* monoclinic SrPtAg (space group P2₁/c): r²SCAN states at the Fermi level 0.25 per eV per atom
* pašavaite (Pd₃Pb₂Te₂): r²SCAN states at the Fermi level 0.23 per eV per atom
* orthorhombic CaAgAl₃ (space group Cmcm): r²SCAN states at the Fermi level 0.33 per eV per atom
* tetragonal AuSn₃Se₂ (space group I4/mmm): r²SCAN+rVV10 states at the Fermi level 0.27 per eV per atom
* tetragonal Y₂Ni₄AsP₃ (space group P4̄m2): r²SCAN states at the Fermi level 0.34 per eV per atom
* ScPd2 (space group C2/m): r²SCAN states at the Fermi level 0.42 per eV per atom
* NiBe (space group Pm-3m): r²SCAN states at the Fermi level 0.53 per eV per atom
* hexagonal Hf₄GeC₃ (space group P6₃/mmc): r²SCAN states at the Fermi level 0.23 per eV per atom
* KAgF5 (space group C2/m): r²SCAN states at the Fermi level 0.074 per eV per atom
* Lu3Be2Si4 (space group C2/m): r²SCAN states at the Fermi level 0.23 per eV per atom
* monoclinic MnCoSi₂ (space group P2₁): r²SCAN states at the Fermi level 0.30 per eV per atom
* rhombohedral AuSn₂Te (space group R3̄m): r²SCAN+rVV10 states at the Fermi level 0.42 per eV per atom
* orthorhombic NdNiO₃ (space group Pnma): r²SCAN+U states at the Fermi level 0.12 per eV per atom
* tetragonal BaCu₂SnGe (space group P4/nmm): r²SCAN states at the Fermi level 0.48 per eV per atom
* tetragonal Ca₂Mg₃ (space group P4/mmm): r²SCAN states at the Fermi level 0.68 per eV per atom
* hexagonal CaPd₂Ag₃ (space group P6/mmm): r²SCAN states at the Fermi level 0.28 per eV per atom
* Y3Ag4Al4 (space group Immm): r²SCAN states at the Fermi level 0.48 per eV per atom
* BaCaZnIn (space group F-43m): r²SCAN states at the Fermi level 0.77 per eV per atom
* orthorhombic Sc₃RuCu₂ (space group Cmmm): r²SCAN states at the Fermi level 0.65 per eV per atom
* tetragonal Cu₂NiSi (space group I4̄m2): r²SCAN states at the Fermi level 0.39 per eV per atom
* tetragonal Hf₃P (space group P4₂/n): r²SCAN states at the Fermi level 0.54 per eV per atom
* monoclinic La₆SbTe₃S₂ (space group C2/m): r²SCAN+rVV10 states at the Fermi level 0.48 per eV per atom
* BiZrO4 (space group Cmmm): r²SCAN states at the Fermi level 0.24 per eV per atom
* rhombohedral Cu₆RhF₁₂ (space group R3̄): r²SCAN+U states at the Fermi level 0.43 per eV per atom
* tetragonal LaCu₂Sb₂O₄Te₂ (space group I4/mmm): r²SCAN+rVV10 states at the Fermi level 0.18 per eV per atom
* monoclinic Au₄ZnAl (space group C2/c): r²SCAN states at the Fermi level 0.26 per eV per atom
* La2Rh2In (space group P4/mbm): r²SCAN states at the Fermi level 0.56 per eV per atom
* monoclinic Ca₂Al₂Ge₃ (space group C2/m): r²SCAN states at the Fermi level 0.31 per eV per atom
* tetragonal Sr₂Pt₄CuSn₃ (space group P4̄m2): r²SCAN states at the Fermi level 0.46 per eV per atom
* orthorhombic La₅Co₂Ag₂ (space group Cmce): r²SCAN states at the Fermi level 0.80 per eV per atom
* Hf3ZrPd12 (space group P4/mmm): r²SCAN states at the Fermi level 0.18 per eV per atom
* NiIn2SnTe (space group P4/mmm): r²SCAN+rVV10 states at the Fermi level 0.22 per eV per atom